First-principles data

At the DFT (LDA) level, a (100)-oriented GaAu2La2 surface (space group P4/mbm, tetragonal) (t_film = 15.7 Å) shows a mean density of states in a window of roughly ±0.2 eV centred on EF of 0.868 states/eV per atom. At the DFT-r2SCAN level, Mg2NiGa3 (space group Cmcm) shows a mean atomic volume of 15.9 Å³ per atom. At the AM05 level, V2Nb2N5 (space group Cm, monoclinic) shows a mean density of states in a window of roughly ±0.4 eV centred on EF of 0.438 states/eV per atom. According to DFT-r2SCAN, a neutral tin vacancy (V_{Sn}) in SnCuBa (space group P63/mmc, hexagonal) (supercell size: 24 atoms) has an average outward displacement of the defect's nearest neighbors of 0.265 Å and a maximum atomic displacement in the host lattice of 0.265 Å. At the optB86b-vdW+SOC level, a (0001)-oriented Pt3U surface (space group P63/mmc, hexagonal) (t_film = 9.9 Å) (remark: doubtful) shows an electron work function of 4.55 eV. At the DFT-HSE06 level, a (010)-oriented BiScSe3 surface (space group P21/m, monoclinic) (t_film = 3.9 Å) shows a surface energy σ of 0.31 J m-2. According to r2SCAN-L, a (11-20)-oriented ThNa2P2 surface (space group P-3m1, trigonal) (t_film = 10.9 Å) has a calculated band gap Eg of 1.22 eV. At the DFT-r2SCAN level, dipotassium diselenide (space group P-62m, hexagonal) shows a lattice parameter along the a axis of 8.919 Å and a cell length c of 6.048 Å. At the HSE06+D3(BJ) level, a sheet of ScSbSe2Te (space group Cm) (1 layer) shows a calculated minimum direct band gap of 1.399 eV. According to DFT-r2SCAN, Pd5Ni7Ti2Sc2 (space group I-42m, tetragonal) has an E_f of -0.53 eV per atom. At the SevenNet-l3i5 (machine-learned potential) level, a (001)-oriented SnTi4Te8 surface (space group F-43m, cubic) (t_film = 16.9 Å) shows a surface energy σ of 0.11 J m-2. At the DFT-HSE06 level, the (010) surface of Fe4Co3PtNi2 (space group Amm2) (5.4 Å film) shows an electron work function of 4.33 eV.